{"formula": "Ti3SiC2", "sg": "No. 194", "case": "vacancy-mediated Mn diffusion, on Si's site, paired with a vacancy of Si", "xc": "r²SCAN", "remark": "this method missed its lab check", "extrinsic diffusion activation energy (fixed vacancy concentration) [eV]": 0.79}